Ti5 cluster on Cu(111), most favorable stacked or standing-up configuration
functional: r²SCAN+rVV10
d_min(Ti-Ti) in the cluster: 2.49 Å
min. distance to a surface copper atom: 2.52 Å
sum of the Bader charges of the cluster atoms: 2.42 e
m_s of the cluster (Hirshfeld, net): 6.0 μB
E_adh, frozen free-cluster reference (positive = bound): 9.70 eV

gaseous Al(OEt)3
functional: PBE0-D3(BJ)
μ: 0.33 D
HOMO energy, E_HOMO: -7.86 eV
calculated H-L gap: 7.45 eV
ZPE correction to the electronic energy: 557.6 kJ/mol
standard molar entropy at 298 K: 498 J/(mol K)
harmonic frequency of the strongest IR band: 1206 cm⁻¹

the aqueous equilibrium [Y(H2O)8]³⁺ + HO2⁻ ⇌ [Y(HO2)(H2O)6]²⁺ + 2 H2O, ligand, in any protonation state: peroxide
functional: r²SCAN-D4/SMD//B3LYP-D4 with no outer waters
remark: the same calculation in ωB97M-V/SMD missed its lab check; the method's mean absolute error on like measurements is 8.8 log units
log10 K_assoc at T = 25 °C: 15.3

Br atom elimination from MoBr5 upon gas-phase electron capture to leave the MoBr4⁻ anion
functional: ωB97M-V//ωB97X-D3(BJ)
remark: not checked against measurements; unsure, as CCSD(T) disagrees
thermochemical threshold E_th(0 K): -2.10 eV

In-Ga-Zn oxide (amorphous, 2:1:1 metal atomic ratio), O atom (bonded to 1 In, 2 Ga and 1 Zn; 3.24 Å from the defect) at an O vacancy (charge +2; the missing O was bonded to 3 In and 1 Zn; nearest metals In at 2.1 Å, In at 2.4 Å, Zn at 2.5 Å, In at 2.8 Å and Zn at 3.1 Å)
functional: LAK on r²SCAN geometries
remark: such values missed their lab check; a learned potential made the glass; includes a lasting rearrangement of the glass
C_Q (e²qQ/h) of ¹⁷O: -3.67 MHz

Al1 Os1 (#221), F bound to the Al vacancy
functional: r²SCAN
remark: not checked against measurements; the lone vacancy reconstructs, with one Os atom moved from its own site to a site of Al
common logarithm of the vacancy content per matrix atom that puts half of the F in F–vacancy complexes at 100 °C: -45.0
common logarithm of the vacancy content per matrix atom that puts half of the F in F–vacancy complexes at 400 °C: -25.2
common logarithm of the vacancy content per matrix atom that puts half of the F in F–vacancy complexes at 800 °C: -16.0

reaction [MoOCl(OH)2(H2O)2] + Cl⁻ + H⁺ ⇌ [MoOCl2(OH)(H2O)2] + H2O in aqueous solution
functional: PBE0-D3(BJ)/SMD//B3LYP-D4 with no outer waters and a literature proton hydration energy
remark: not checked against measurements, and ωB97M-V/SMD's mean absolute error on binding constants is 8.1 log units
base-10 logarithm of the equilibrium constant at 25 °C: 7.9

gas-phase electron-impact dissociative ionization e + SiH2(CF3) → SiH2⁺ + CF3 + 2e
functional: PBE0-D3(BJ)//ωB97X-D3(BJ)
remark: not checked against measurements
thermochemical threshold E_th(0 K): 11.62 eV

dissociation step SiBr2CH3(a) → CH3(a) + SiBr2(a) on the Si-terminated C49-TiSi2(021) slab (bulk cell with a < c < b)
functional: harmonic transition-state theory on RPBE//rev-vdW-DF2
remark: a lower path, on which other bonds change too, may exist
log10(k_f/s⁻¹) at 200 °C: -5.2
log10(k_f/s⁻¹) at 300 °C: -2.1
log10(k_f/s⁻¹) at 400 °C: 0.1
lg(k_rev/s⁻¹) at 300 °C, site-normalised, unit coverages: -3.8

a-SiO2 (4.1 OH/nm²), HfCl4 adsorbed on a full inhibitor layer of (dimethylamino)trimethylsilane (bound by SiMe3(NMe2) + H* → SiC3H9* + C2H7N; 2.8 per nm²), supercell area of 1.45 nm²
functional: transition-state theory on HSE06-D3(BJ)//r²SCAN+rVV10
remark: not checked against measurements; one patch of a glass that a learned potential made; the slab has a lower form; with estimated vibrations
Arrhenius E_a for molecular desorption at 250 °C: 0.55 eV
log10 k_des (k_des in s⁻¹) for desorption of the intact molecule at 150 °C: 9.8
log10 k_des (k_des in s⁻¹) for desorption of the intact molecule at 250 °C: 11.1
log10 k_des (k_des in s⁻¹) for desorption of the intact molecule at 350 °C: 12.0

bare Ru(0001), surface Ru atom (bonded to 9 Ru, and to N of the adsorbate; 0.1 Å above the adsorbate-free surface's top heavy atom) beside intact adsorbed Hf(NEtMe)4, coverage 0.63 per nm²
functional: PBEsol ΔSCF on r²SCAN+rVV10 geometries
remark: its lab check passed, but had no case like this
Ru 3d5/2 core-level binding energy relative to E_F (calibrated against one experimental peak): 279.80 eV
ΔE_B(Ru 3d5/2) relative to the substrate line: -0.20 eV

formation of [Ga(CN)(H2O)5]²⁺ from [Ga(H2O)6]³⁺ and CN⁻ in aqueous solution with release of H2O, ligand, in any protonation state: cyanide
functional: r²SCAN-D4/SMD//B3LYP-D4 with no outer waters
remark: the same calculation in ωB97M-V/SMD missed its lab check; the method's mean absolute error on like measurements is 8.8 log units
log10 K_assoc at T = 25 °C: 14.2

antipolar orthorhombic (Pbca) HfO2 with Sr on 6.25% of the cation sites and compensating vacancies on 3.12% of the O sites, with the dopants filling adjacent cation planes in turn, normal to the polar phase's b axis, Hf30Sr2O62 cell at its equilibrium lattice parameters
functional: r²SCAN+rVV10
remark: not checked against measurements
energy relative to the polar orthorhombic Pca2_1 phase: -22.9 meV per formula unit

the reaction SiCl2I* → SiCl2* + I* on Si-terminated tetragonal WSi2(112)
functional: rev-vdW-DF2
remark: the saddle has no imaginary mode on a rigid slab; the surface itself rearranges
TS Si···I distance (bond cleavage): 2.96 Å
net charge on the adsorbate at the saddle point (Bader partitioning): -0.49 e
ZPE correction to the forward barrier: -0.02 eV

amorphous In3GaZn2O8 capped with amorphous Al2O3, O vacancy with added N (charge -1; 5.3 Å into the amorphous Al2O3 from the interface; nearest its centre are N at 0.0 Å, Al at 1.8 Å and Al at 1.9 Å) in a stack
functional: PBEsol on HSE06 geometries
remark: atoms' shifts narrowly missed their lab check; one small model of the interface
defect-induced O 1s BE shift in the initial-state approximation (one atom, 2.7 Å from the defect center): -0.63 eV
defect-induced O 1s BE shift in the initial-state approximation (one atom, 2.8 Å from the defect center): -0.36 eV
initial-state O 1s core-level shift (CLS) in binding energy due to the defect for a single atom at 2.9 Å from its centre (lower in value of 2 inequivalent sites there): -0.55 eV
initial-state O 1s core-level shift (CLS) in binding energy due to the defect for a single atom at 2.9 Å from its centre (higher in value of 2 inequivalent sites there): -0.43 eV
initial-state O 1s core-level shift (CLS) in binding energy due to the defect for a single atom at 3.0 Å from its centre (lower in value of 2 inequivalent sites there): -0.33 eV
initial-state O 1s core-level shift (CLS) in binding energy due to the defect for a single atom at 3.0 Å from its centre (higher in value of 2 inequivalent sites there): -0.13 eV

the gas-phase dissociative ionization e⁻ + SF5Br → SF4Br + F⁺ + 2 e⁻
functional: PBE0-D3(BJ)//ωB97X-D3(BJ)
remark: not checked against measurements; a species has a lower, rearranged form
thermochemical threshold E_th(0 K): 21.52 eV

tetragonal PbTiO3 (P4mm), Sb on Ti's site
functional: r²SCAN
nearest-neighbour Sb–O distance, charge state +1: 1.91 Å
Δr(Sb) from the lattice site, q = +1: 0.24 Å
nearest-neighbour Sb–O distance, charge state -1: 2.06 Å
Δr(Sb) from the lattice site, q = -1: 0.11 Å

one magnesium atom incorporated on the cobalt sublattice of CoAl at 0.2 Å below the Al/Co-terminated (110) face, off-site relaxation of Mg
functional: RPBE on rescaled rev-vdW-DF2 geometries
remark: the same calculation in rev-vdW-DF2 missed its lab check on pure metals
E_sub (Mg from Mg(s), Co to FM Co(s)): 0.01 eV
energy change on moving the impurity to this site from an equivalent site 4.1 Å below the surface: -2.29 eV

gaseous HI
functional: ωB97X-D3(BJ)
μ: 0.51 D

Al3 Ti1 (#139), Pt(Al) defect, most favorable crystallographically distinct site
functional: optB86b-vdW on r²SCAN geometries
remark: not checked against measurements
dissolution energy of Pt with elemental bulk Pt and Al as reference states: -0.79 eV

the reaction SiCl* → Cl* + Si* on Ir(111)
functional: harmonic transition-state theory on r²SCAN+rVV10//rev-vdW-DF2
remark: the same calculation in rev-vdW-DF2 missed its lab check on barriers
log10(k_f/s⁻¹) at 200 °C: 1.0
log10(k_f/s⁻¹) at 300 °C: 3.1
log10(k_f/s⁻¹) at 400 °C: 4.5
lg(k_rev/s⁻¹) at 300 °C, site-normalised, unit coverages: 7.8

TiO2 (anatase, 8 f.u.) with Ti partially replaced by 1 Sc and 1 P, configuration: lowest energy found, stress: zero, space group: Cm, axes: ideal anatase with a ≤ b
functional: PBEsol on r²SCAN+rVV10 geometries
remark: this method missed its lab check
ion-clamped dielectric constant in the a direction: 6.27
ε^∞_bb: 5.80
high-frequency dielectric constant along c: 5.34

gaseous AlMe2(nBu), name: butyldimethylaluminium
functional: binary-encounter-Bethe (BEB) theory on Hartree-Fock orbitals with an ωB97M-V threshold
remark: not checked against measurements
total electron-impact ionization cross section at 10 eV: 0.169 Å²
total electron-impact ionization cross section at 12 eV: 0.728 Å²
total electron-impact ionization cross section at 15 eV: 2.46 Å²
total electron-impact ionization cross section at 20 eV: 7.10 Å²
total electron-impact ionization cross section at 30 eV: 13.7 Å²
total electron-impact ionization cross section at 50 eV: 18.9 Å²

In-Ga-Zn oxide (amorphous, 3:1:1 metal atomic ratio), O atom (neighbours Ga at 1.83 Å (which has 4 O), Zn at 2.02 Å (4 O), In at 2.22 Å (5 O), In at 2.41 Å (6 O); 3.08 Å from the defect) at an O vacancy (charge +2; the missing O was bonded to 2 In, 1 Ga and 1 Zn; nearest metals Zn at 2.1 Å, In at 2.5 Å, In at 2.5 Å, Ga at 2.7 Å and In at 3.5 Å)
functional: LAK ΔSCF on r²SCAN geometries
remark: not checked against measurements; a learned potential made the glass; includes a lasting rearrangement of the glass; without the cell's charged background, about 0.2 eV higher per unit of positive charge
O 1s binding energy relative to the average for oxygen in the defect-free film: 0.40 eV